Calculated properties

[r2SCAN] triclinic KCa2La2Fe2TiSbO12 in P-1, no. 2 (remark: the magnetic order is undecided): largest atomic magnetic moment = 3.86 μ_B, volume magnetization μ_0M = 0.20 T, ferromagnetic stabilization energy relative to the lowest competing magnetic order = -165 meV per magnetic atom
[r2SCAN] MnFeNi4Rh2 in I4/mmm: largest atomic magnetic moment = 3.60 μ_B, volume magnetization μ_0M = 1.34 T, abs(P(E_F)) = 21 %, ferromagnetic stabilization energy relative to the lowest competing magnetic order = 76 meV per magnetic atom
[r2SCAN] rhombohedral KCr4S8 in R-3m, no. 166 (remark: the magnetic order is undecided): largest atomic magnetic moment = 2.38 μ_B, volume magnetization μ_0M = 0.00 T, abs(P(E_F)) = 0.00 %, ferromagnetic stabilization energy relative to the lowest competing magnetic order = -2 meV per magnetic atom
[r2SCAN] hexagonal Mn2CoAs3 in P63/mmc, no. 194: largest atomic magnetic moment = 3.78 μ_B, volume magnetization μ_0M = 0.98 T, abs(P(E_F)) = 59 %, ferromagnetic stabilization energy relative to the lowest competing magnetic order = 44 meV per magnetic atom
[r2SCAN] tetragonal MnPaU3N8 in I4mm, no. 107: largest atomic magnetic moment = 2.45 μ_B, volume magnetization μ_0M = 0.07 T
[r2SCAN+U] NiScAlO4 in P4122: largest atomic magnetic moment = 1.69 μ_B, volume magnetization μ_0M = 0.00 T, ferromagnetic stabilization energy relative to the lowest competing magnetic order = -2 meV per magnetic atom
[r2SCAN] rhombohedral Mn3Ge2 in R-3m, no. 166: largest atomic magnetic moment = 3.21 μ_B, volume magnetization μ_0M = 0.00 T, abs(P(E_F)) = 0.00 %, ferromagnetic stabilization energy relative to the lowest competing magnetic order = -96 meV per magnetic atom
[r2SCAN+U+rVV10] Mn2GeSi4O12 in P1: largest atomic magnetic moment = 4.14 μ_B, volume magnetization μ_0M = 0.00 T, ferromagnetic stabilization energy relative to the lowest competing magnetic order = -39 meV per magnetic atom